First-principles data

DFT (r2SCAN) run on Al₄Pt₄Y (space group No. 194) finished: energy of formation = -1.2 eV per atom
DFT (r2SCAN) run on GdCo2B2 (space group I4/mmm) finished: energy of formation = -0.5 eV per atom
DFT (r2SCAN) run on ReFeLa₂N₆ (space group No. 225) finished: energy of formation = -0.7 eV per atom
DFT (r2SCAN) run on K2CmF6 (space group Immm) finished: energy of formation = -3.4 eV per atom
r2SCAN+U run on Cr₃FeCs₄O₈ (space group No. 81) finished: energy of formation = -1.8 eV per atom
DFT (r2SCAN) run on Fe₂CuAgTe₄ (space group No. 23) finished: energy of formation = -0.1 eV per atom
DFT (r2SCAN) run on Fe2TaVO6 (space group R3) finished: energy of formation = -2.3 eV per atom
r2SCAN+U run on Li5Cr7Mo4O19 (space group P1) finished: energy of formation = -2.2 eV per atom
r2SCAN+U run on Lu2CuTiO6 (space group Pmc21) finished: energy of formation = -3.1 eV per atom
DFT (PBE) run on CoP₂ (space group No. 14) finished: energy of formation = -0.6 eV per atom
r2SCAN+rVV10 run on Zn₆K₃Sb₄As₂ (space group No. 139) finished: energy of formation = -0.4 eV per atom
r2SCAN+D4 run on As₈S₉Cl₂ (space group No. 1) finished: energy of formation = -0.2 eV per atom